DFT results

Mo2Os2N in R-3m
functional: r2SCAN, with independent particles
extinction coefficient k of the film at 365 nm: 4.29
film n at 365 nm: 4.22

MoIr3BeSi2 in #62
functional: GGA-PBEsol
calculated band gap Eg: 0.0 eV

Mg2SeS in P-4m2, temperature: 300
functional: Boltzmann equation in PET-MAD, on a structure that the potential relaxed and DFT didn't
MLIP-BTE ⟨κ_lat⟩ at 300 K: 21.80 W/m·K
largest eigenvalue of the κl tensor at 300 K (MLIP + BTE): 23.53 W/m·K
phonon thermal conductivity κph in the direction where it is lowest, from the Boltzmann equation with an ML potential at 300 K: 18.32 W/m·K
lattice thermal conductivity anisotropy ratio κ_max/κ_min at 300 K (BTE, machine-learned potential): 1.28
isotopically pure mean κL at 300 K (MLIP, BTE): 23.47 W/m·K
mean relative phonon linewidth at 300 K (BTE, machine-learning potential): 0.65 %

Tl2TaNbO6 in R3
functional: HSE
atomic volume: 21 A^3/atom

Ba3Cu2Sn2Se8 in #122
functional: HSE
calculated band gap Eg: 2.1 eV

GaAlS3 in Cc
functional: Meep, on r2SCAN with the gap of HSE06
wire-grid polarisation extinction ratio for 193 nm light: 35.6 dB
wire-grid transmission for the passed polarisation at 193 nm: 19 %

Sc3B3N in C2/m, (201) surface
functional: GGA-PBEsol
workfunction: 3.4 eV

La4Rh6O19 in #197
functional: r²SCAN
remark: the magnetic order is undecided
largest local moment: 0.65 Bohr magnetons
μ_0M_s: 0.26 T
magnitude of the spin polarization at the Fermi level: 85 %
FM stabilisation energy against the most favourable competing order: 0.0 meV per magnetic atom